Computed values

r2SCAN run on polar orthorhombic hafnium dioxide [Pca21], strontium dopant on a hafnium site next to a titanium dopant on a hafnium site, most stable configuration of each charge state (remark: the pair may not be bound; the supercell may bias an open shell's anisotropy; not checked against measurements) finished: slope of the formation energy with tensile biaxial strain in the (001) plane (charge -4, Fermi level at the valence band top) = -314 meV/%, slope of the formation energy with tensile strain under uniaxial stress along [100] (charge -4, Fermi level at the valence band top) = -20 meV/%